First-principles data

HSE06 + SOC predicts that electrons in alpha-Bi2O2(SeO3) (Aem2) has a thermopower at 300 K for a doping level of 1e+18 cm⁻³ of -553 uV/K, a thermopower at 300 K for a doping level of 1e+19 cm⁻³ of -356 uV/K, a thermopower at 300 K for a doping level of 1e+20 cm⁻³ of -171 uV/K and a thermopower at 300 K for a doping level of 1e+21 cm⁻³ of -40 uV/K. r2SCAN+rVV10 predicts that Al2InSb3 (Cc) has an rms vibrational amplitude of Sb in the a direction at 298 K of 0.104 angstrom, an rms vibrational amplitude of Sb in the b direction at 298 K of 0.104 angstrom and a Sb c-axis RMS displacement at 298 K of 0.107 angstrom. r2SCAN+U gives Ca3Mg2FeC6O18 (P-1) a root-mean-square displacement of Ca along one axis at 0 K of 0.050 angstrom, a root-mean-square displacement of Mg along one axis at 0 K of 0.052 angstrom, a root-mean-square displacement of Fe along one axis at 0 K of 0.043 angstrom, a root-mean-square displacement of C along one axis at 0 K of 0.051 angstrom and a root-mean-square displacement of O along one axis at 0 K of 0.061 angstrom. r2SCAN+U predicts that Ba3MnRu2O9 (P-3m1) (at 600 K) has a phonon frequency below which 50% of the heat is carried of 64 1/cm and a phonon frequency below which 90% of the heat is carried of 190 1/cm. r2SCAN meta-GGA gives B8O (Cm) an average LO phonon energy of 112 meV. r2SCAN meta-GGA gives SnHfSr2O6 (P21/c) (300 K) a cutoff frequency for 50% of the phonon heat transport in 100 nm grains of 82 1/cm and a cutoff frequency for 90% of the phonon heat transport in 100 nm grains of 321 1/cm. r2SCAN + SOC predicts that GaSiTe3 (P-31m) (remark: The undoped crystal's own electrons and holes change the coefficient by 10 μV/K or more up to 10¹⁸ per cm³ at 300 K, up to 10¹⁹ at 600 K and up to 10²⁰ at 900 K, and the second set's often at heavier doping and lower temperature too. Those values, of which some even have their sign reversed, hang on the gap, and on giving electrons and holes the same relaxation time. r2SCAN usually makes a gap too narrow. HSE06 gives these bands a gap of 0.42 eV) has a Sa (undoped, 300 K) of 99 uV/K, a Sa (undoped, 600 K) of -2 uV/K, a Sa (undoped, 900 K) of -61 uV/K, a c-axis Seebeck coefficient αc (undoped, T = 300 K) of -391 uV/K, a c-axis Seebeck coefficient αc (undoped, T = 600 K) of -238 uV/K and a c-axis Seebeck coefficient αc (undoped, T = 900 K) of -153 uV/K. r2SCAN + SOC predicts that mobile electrons in lithium calcium silicate (I-42m) has a thermopower at 600 K for a doping level of 1e+18 cm⁻³ of -497 uV/K, a thermopower at 600 K for a doping level of 1e+19 cm⁻³ of -302 uV/K and a thermopower at 600 K for a doping level of 1e+20 cm⁻³ of -127 uV/K.